compound, space group, functional, magnetic moment [μB per atom]
ScNiCaO4, P21/c, HSE06, 0.00
CdCuSbSe3, P213, r2SCAN+rVV10, 0.00